According to DFT (r2SCAN), indium iridium oxide (InIrO4) [P2/c] has a plasma frequency of 1.19 eV, a rms Fermi velocity of 1.27 ×10⁵ m/s, a resistivity times mean free path of 50.4 ×10⁻¹⁶ Ω m², a lowest plasma frequency of 0.42 eV, a highest plasma frequency of 1.96 eV and a resistivity times mean free path along best axis of 18.9 ×10⁻¹⁶ Ω m².
According to hybrid DFT (HSE06), intermetallic KTl [Cmce] has a calculated band gap of 0.38 eV.
According to r2SCAN+rVV10, C8H18Cl6N10P6 [P-1] has a mean Bader charge (C) of 0.24 e, a mean Bader charge (H) of 0.05 e, a mean Bader charge (P) of 3.49 e, a mean Bader charge (N) of -1.99 e and a mean Bader charge (Cl) of -0.63 e.
At the r2SCAN+U level, nickel palladium oxide (Ni3PdO6) [R3] shows a formation energy of -0.90 eV per atom.
According to r2SCAN+U, potassium cobalt oxide (K3CoO3) [P6_3/m] has a calculated band gap of 2.38 eV.
At the r2SCAN+rVV10 level, Pb2MgBr6 [C2/m] shows a hole density of states mass of 1.1 m_e, an effective density of valence states at 300 K of 2.7e+19 per cm³ and a distance to the next valence band of 0.06 eV.
According to r2SCAN+rVV10 shifted to the HSE06 gap, SrTlSeBr [R3m] has a refractive index at long wavelengths of 2.22, an electronic permittivity of 4.92, a refractive index at 589 nm of 2.35, a birefringence at long wavelengths of 0.006, a birefringence at 589 nm of 0.003 and a Abbe number of 12.
At the DFT (r2SCAN) level, intermetallic CaPtCu4 [P-6m2] (remark: metallic, and in good metals electrons carry most of the heat) shows an electronic thermal conductivity by Wiedemann Franz at 300 K of 85 W/(m K), a bulk over shear modulus of 2.45, a longitudinal sound speed of 4.59 km/s, a transverse sound speed of 2.36 km/s, a mean sound speed of 2.64 km/s, a Debye temperature of 317 K and a minimum lattice thermal conductivity of 0.84 W/(m K).
According to DFT (r2SCAN), Al3Au2RhZrHf2 [Amm2] has a wavelength (dip in reflectance) of 510 nm and a reflectance (dip in reflectance) of 45 %.
At the DFT (r2SCAN) level, hafnium cobalt phosphide (Hf2CoP2) [P6_3/mmc] shows a magnetic moment of 0.00 μB per atom.
According to r2SCAN+U, Li2AgCrF8 [Cmmm] has an electron mass (along a) of 16 m_e and an electron mass (along b) of 17 m_e.
According to DFT (r2SCAN), intermetallic Sc2MgPd2Zn2 [C2/m] has a volume of 17.4 Å³ per atom.